First-principles data

| crystal | symmetry | method | lowest optical-branch frequency at the BZ center (negative for an imaginary mode) [cm⁻¹] |
|---|---|---|---|
| Al3CuCo | R3m | EAM (force field) | 76.49 |
| ordered Mg0.5Zn0.5Sc | Fm-3m | DFT (PBEsol) | 129.3 |